First-principles data

Task: estimate the optB88-vdW on rev-vdW-DF2 geometries result for an ordered monolayer of the carboxylic acid C19H38O2 (R-COOH → RCOO* + ½ H2, R = octadecyl) on clean Au(111) (packing density 3.92 molecules/nm², 2 per supercell) (remark: not checked against measurements; noisy by about 0.05 eV; without the herringbone reconstruction).
Answer: work function Φ of the uncoated substrate 5.51 eV